First-principles data

formula  symmetry  case  method  remark  result  experiment
Mo1 Se1 Te1  P-3m1, trigonal  Sb-for-Se substitution, substituted fraction x = 1/8  rev-vdW-DF2  -  unit-cell edge length a 3.438 Å; lattice parameter c 13.45 Å; ⟨d_NN⟩ (dopant site, 3-fold coordination) 2.737 Å; relative variation of the volume per atom 0.364 %  -
Br1 N1 Sr2  R-3m, rhombohedral  C-for-N substitution, substituted fraction x = 1/7  MACE-MPA-0+D3(BJ) (machine-learned potential)  -  substitution energy 3.26 eV  -
rhombohedral Bi  R-3m, rhombohedral  substitutional Sb impurity, doped with 6.25% antimony  DFT-r2SCAN  -  unit-cell edge length a 4.524 Å; ⟨d_NN⟩ (dopant site, 6-fold coordination) 3.315 Å  -
In1 Te1  P-6m2, hexagonal  -  PBE+D3(BJ)  doubtful: the gap is so narrow that the bands may be inverted  electron effective mass m* 0.05 m_0  In1 Te1 (tetragonal, I4/mcm): electron mass 0.09 m_e
Hg2 O4 Si1  Fddd, orthorhombic  neutral vacant Hg site, 28-atom host supercell, chemical potentials taken from the elemental phases  DFT (LDA)  doubtful: it includes the strain energy of another functional's geometry  defect formation enthalpy ΔH_f 4.03 eV  -
face-centered tetragonal In  -  neutral vacancy, cell size N_atoms = 27  AM05  -  density of states N(E) averaged over approximately E_F ± 0.4 eV 0.479 states/eV per atom  -
Ag1 In1 Sn1(11-20)  P3m1, trigonal  5.1 Å thick  DFT-PBEsol  -  calculated energy gap 0.00 eV  -
GaAlO3  R-3  (0001) surface, 4.4 Å film  DFT-PBE  -  conduction band minimum below the vacuum level 2.99 eV  -
Ir1 O2(001)  P42/mnm, tetragonal  4.8 Å thick  DFT-PBE  -  density of states N(E) averaged over approximately E_F ± 0.2 eV 1.078 states/eV per atom  -
β-PbO  Pbcm, orthorhombic  two-dimensional crystal, 2L  HSE06@PBE  -  calculated energy gap 3.38 eV  bulk PbO (massicot (β), Pbcm): band gap 2.8 eV (approximate value)
wurtzite MgO(11-20)  -  9.9 Å thick  DFT (LDA)  -  conduction band minimum below the vacuum level 2.97 eV  MgO (Fm-3m): electron affinity 1 eV
Al2InGaN4  Pm  -  DFT-PBE  -  calculated energy gap 1.73 eV  -
TiNbRu4Al2  R-3m  (11-20) surface, 10.7 Å film  DFT-PBEsol  -  calculated energy gap 0.00 eV  -
Hf1 S2 Te2 Zr1  -  neutral Zr antisite on the Hf site in a sheet, cell size N_atoms = 36  DFT-PBE  -  out-of-plane distance between the outermost atoms 3.276 Å; largest displacement magnitude among host-lattice atoms 0.040 Å  -
GeSi5N8  Pm  neutral Si vacancy (site 5 of 5), 28-atom cell  AM05  -  M_tot per cell 3.977 Bohr magnetons; largest atomic spin magnetic moment 0.637 Bohr magnetons  -
MAX-phase Mo2GaC  -  neutral Ga antisite on the Mo site, 32-atom host supercell, chemical potentials taken from the elemental phases  DFT-PBEsol  -  defect formation enthalpy ΔH_f 2.09 eV  -